* RuPt<sub>2</sub>Sn<sub>4</sub> [R-3m, rhombohedral]: r²SCAN electrons per atom (filled shells, Ru 4d) 7.6, band centre from the Fermi level (filled shells, Ru 4d) -1.80 eV, electrons per atom (filled shells, Pt 5d) 9.0, band centre from the Fermi level (filled shells, Pt 5d) -3.82 eV, electrons per atom (filled shells, Sn 5s) 1.4, band centre from the Fermi level (filled shells, Sn 5s) -7.52 eV
* C<sub>20</sub>H<sub>40</sub>Cl<sub>2</sub>CoN<sub>8</sub>O<sub>6</sub> [P-1, triclinic]: r²SCAN+rVV10 electrons per atom (filled shells, N 2p) 3.3, band centre from the valence band top (filled shells, N 2p) -5.89 eV, electrons per atom (filled shells, H 1s) 0.6, band centre from the valence band top (filled shells, H 1s) -7.23 eV, electrons per atom (filled shells, Co 3d) 7.2, band centre from the valence band top (filled shells, Co 3d) -1.79 eV
* BiCoPaO<sub>5</sub> [C2/c, monoclinic]: r²SCAN+U energy above hull 164 meV/atom, density 7.80 g/cm³, formation energy with spin-orbit coupling -2.308 eV/atom
* Ba3GaAlGe2 [Imm2]: r²SCAN reflectance (450 nm) 45 %, reflectance (550 nm) 42 %, reflectance (633 nm) 43 %, reflectance (650 nm) 43 %
* A15 Nb<sub>3</sub>Al: r²SCAN wavelength (dip in reflectance) 480 nm, reflectance (dip in reflectance) 52 %
* CsRbAsP<sub>2</sub> [Fmmm, orthorhombic]: r²SCAN r2SCAN gap without the coupling 0.90 eV
* KSiF<sub>6</sub> [R-3m, rhombohedral]: HSE06 calculated band gap 0.42 eV
* La<sub>2</sub>Pt<sub>4</sub>AsP<sub>3</sub> [P-4m2, tetragonal]: r²SCAN reflectance (450 nm) 44 %, reflectance (550 nm) 43 %, reflectance (633 nm) 44 %, reflectance (650 nm) 44 %
* AuGeS [Pmn2<sub>1</sub>, orthorhombic]: r²SCAN unscreened plasma energy of free electrons 4.02 eV, least unscreened plasma energy over polarisations 3.44 eV, lowest plasmon 18.03 eV, sunlight absorbed by an opaque piece 53 %, daylight through a 10 nm film 30 %, width of hyperbolic range 0.00 eV
* BaPdSb2 [Cmcm]: r²SCAN+rVV10 elastic constant (C11) 90.5 GPa, elastic constant (C12) 43.4 GPa, elastic constant (C13) 39.1 GPa, elastic constant (C22) 107 GPa, elastic constant (C23) 52.5 GPa, elastic constant (C33) 108 GPa
* Ni<sub>5</sub>Al<sub>2</sub>Ge [I4/mmm, tetragonal]: r²SCAN colour CIELAB (L*) 80, colour CIELAB (a*) -3, colour CIELAB (b*) 12, colour CIELAB (C*) 12
* PbTi(PO4)2 [C2/c]: r²SCAN elastic constant (C44) 63.7 GPa, elastic constant (C55) 34.1 GPa, elastic constant (C66) 44.0 GPa, elastic constant (C15) 6.6 GPa, elastic constant (C25) 3.7 GPa, elastic constant (C35) -2.1 GPa
* AgBi<sub>2</sub>S<sub>3</sub>F [P2<sub>1</sub>/m, monoclinic]: r²SCAN with spin–orbit coupling valence spin splitting 0.00 meV, valence spin splitting coefficient α 0.00 eV Å, conduction spin splitting 0.00 meV, conduction spin splitting coefficient α 0.00 eV Å
* CuP<sub>2</sub>TeO<sub>8</sub> [P2<sub>1</sub>/m, monoclinic]: r²SCAN shifted to the HSE06 gap refractive index at long wavelengths 1.79, electronic permittivity 3.22, refractive index at 589 nm 1.83, birefringence at long wavelengths 0.167, birefringence at 589 nm 0.195, Abbe number 33
* Rb<sub>3</sub>KW<sub>2</sub>S<sub>8</sub> [P-3m1, trigonal]: r²SCAN+rVV10 energy of formation -1.09 eV/atom
* Na<sub>2</sub>Sc<sub>2</sub>TiS<sub>6</sub> [C2/m, monoclinic]: HSE06 calculated band gap 1.88 eV